Simulation summary

r²SCAN+rVV10 run on single palladium atom on the (111) face of aluminum finished: distance to the closest Al atom at the energetically most favorable site = 2.38 Å, adsorption height at the most stable site, measured from the clean surface's topmost atom = 1.68 Å, adatom local spin magnetic moment, magnitude, by Hirshfeld analysis at the energetically most favorable site = 0.00 μ_B